Calculated properties

According to DFT-r2SCAN, triclinic intermetallic La2Y5Sc2 (space group No. 2) has an elastic stiffness C24 of 7.0 GPa, an elastic stiffness C25 of 4.8 GPa, an elastic stiffness C26 of -2.9 GPa, an elastic stiffness C34 of -3.3 GPa, an elastic stiffness C35 of -9.5 GPa and an elastic stiffness C36 of -7.0 GPa.
At the DFT-r2SCAN level, Li4HP5O15 (space group P-1) shows an elastic stiffness C44 of 27.4 GPa, an elastic stiffness C55 of 37.7 GPa, an elastic stiffness C66 of 39.9 GPa, an elastic stiffness C14 of 8.3 GPa, an elastic stiffness C15 of -1.3 GPa and an elastic stiffness C16 of -8.7 GPa.
According to DFT-r2SCAN, orthorhombic intermetallic NiPdPtAl (space group No. 47) has an elastic stiffness C44 of 116 GPa, an elastic stiffness C55 of 121 GPa and an elastic stiffness C66 of 120 GPa.
According to DFT-r2SCAN, trigonal CaBe2P2 (calcium beryllium phosphide) (space group No. 164) has an elastic stiffness C11 of 185 GPa, an elastic stiffness C12 of 32.2 GPa, an elastic stiffness C13 of 37.3 GPa, an elastic stiffness C33 of 182 GPa, an elastic stiffness C44 of 56.5 GPa and an elastic stiffness C14 of 15.3 GPa.